{"formula": "WC", "sg": "P-6m2, no. 187", "case": "WC-type structure, in shear on (10-10) along [0001], other stresses relaxed", "xc": "DFT (r2SCAN)", "strain along the plane normal under 15.1% shear [%]": 2.0, "strain along the plane normal under 17.5% shear [%]": 2.7}
{"formula": "CoAl", "sg": "Pm-3m, no. 221", "case": "in biaxial tension in (111), equal strains in the plane, free along its normal", "xc": "DFT (r2SCAN)", "remark": "run without spin, though a magnetic state lies lower at the highest stress", "perpendicular strain ε_⊥ at an in-plane biaxial strain of 12% [%]": -3.1, "perpendicular strain ε_⊥ at an in-plane biaxial strain of 14% [%]": -3.3, "perpendicular strain ε_⊥ at an in-plane biaxial strain of 16% [%]": -3.7, "perpendicular strain ε_⊥ at an in-plane biaxial strain of 18% [%]": -3.9, "perpendicular strain ε_⊥ at an in-plane biaxial strain of 20% [%]": -4.1, "perpendicular strain ε_⊥ at an in-plane biaxial strain of 22% [%]": -4.2}
{"formula": "RuO2", "sg": "P42/mnm", "case": "rutile-type structure, in shear on (001) along [010], other stresses relaxed", "xc": "DFT (r2SCAN)", "strain along the plane normal under 21% shear [%]": 0.0, "strain along the plane normal under 24.5% shear [%]": -0.1, "strain along the plane normal under 28% shear [%]": -0.3, "strain along the plane normal under 31.5% shear [%]": -0.6, "strain along the plane normal under 33.7% shear [%]": -1.0, "strain along the plane normal under 35% shear [%]": -1.3}